DFT results

| crystal | system | functional | remark | dissociation energy D_0 [eV] |
|---|---|---|---|---|
| the gas-phase dissociation Ge(OH)(hfac)⁺ → Ge(OH)⁺ + hfac | hfac: hexafluoroacetylacetonato | ωB97M-V//ωB97X-D3(BJ) | not checked against measurements | 1.84 |
| breakup of the free negative ion GeCl2Br2⁻ into GeCl2Br and Br⁻ fragments | - | ωB97M-V//ωB97X-D3(BJ) | not checked against measurements | 2.01 |
| the gas-phase dissociation CFClI2⁺ (rearranged) → CFClI + I⁺ | - | ωB97M-V//ωB97X-D3(BJ) | not checked against measurements | 2.75 |
| gas-phase unimolecular decomposition of the RhCl(PF3) cation to Rh(PF3) + Cl⁺ | - | ωB97M-V//ωB97X-D3(BJ) | not checked against measurements | 7.40 |